Calculated properties

When rhombohedral CrInO$_3$ [R3c] is calculated with WC, the net moment is 0.60 μB/atom.

When WMo2ReS8 [No. 156] is calculated with optB88-vdW, the net moment is 0.02 μB/atom.

When a freestanding sheet of MnPTe$_3$ is calculated with HSEsol, the net moment is 0.20 μB/atom.

When tetragonal Ag$_2$F$_5$Fe [I4$_1$/amd] is calculated with PBE+U, the net moment is 0.62 μB/atom.